Computed values

When a freestanding (001) film of orthorhombic TiO2 (brookite, space group Pbca) with a thickness of 6 cation layers (hkl in the 9.2 × 5.4 × 5.1 Å cell setting, 1 NH3/50 Å² adsorbed on each face) is calculated with PBEsol on r²SCAN+rVV10 geometries (remark: not checked against measurements), the γ_surf (mean of both faces, relative to the crystal and free NH3 at 0 K) is 0.72 J m-2 and the E_ads per NH3 on the clean slab (negative if exothermic) is -0.985 eV.

We ran HSE06 on r²SCAN+rVV10 geometries on a free-standing (100) film of 6 cation layers cut from polar orthorhombic (Pca21) HfO2 (polar axis c, with 1 NH3 taken up on each face per 25 Å² cell) (remark: not checked against measurements) and found that its γ_surf (mean of both faces, relative to the crystal and free NH3 at 0 K) is 0.88 J m-2, its energy above the monoclinic bulk (space group P21/c), with NH3 referenced to the free molecule at 0 K is 303.0 meV per cation, its polymorph energy of the bulk from which the slab was cut, measured from the monoclinic (P21/c) bulk is 72.4 meV per cation and its E_ads per NH3 on the clean slab (negative if exothermic) is -1.021 eV.